crystal & symmetry & case & theory & remark & result \\
\hline
Co$_{9}$FeIn$_{2}$N$_{3}$ & P$\bar{3}$m1 & - & MS-B86bl & - & density of states within about 0.4 eV of the Fermi level 0.506 states/eV per atom; spin polarisation near the Fermi level -57.55 %; largest spin moment on one atom 3.287 μB \\
RuCr$_{3}$Mn$_{2}$Ta$_{2}$ & Pmmm & - & rMS-RPBEl & doubtful & energy of formation -0.04 eV/atom \\
Ga$_{2}$Ti$_{3}$Zr$_{3}$ & P$\bar{6}$m2 & on the lattice of Zr3Ti3Sn2 & hybrid DFT (HSE06) & - & computed band gap 0.00 eV \\
SrAsH & R3m & -0.75% biaxial strain in the (0001) plane & DFT (r2SCAN) & - & volume 22.2 Å³/atom \\
Re8Ge & I4/mmm & - & DFT (r2SCAN) & - & computed band gap 0.00 eV \\
Ag$_{3}$RbI$_{6}$ & Cmmm & - & PET-MAD-S 1.6 (machine-learned potential) & - & lowest optical phonon at the zone centre (negative if imaginary) -25.11 cm⁻¹ \\
SiSn & P63mc & +3% biaxial strain in the (0001) plane & DFT (r2SCAN) & without LO-TO splitting & top optical phonon 336 cm-1 \\
Ti$_{2}$Al$_{2}$O$_{7}$ & C2/c & +0.75% uniaxial strain along [001] & DFT-PBEsol & - & computed band gap 3.62 eV \\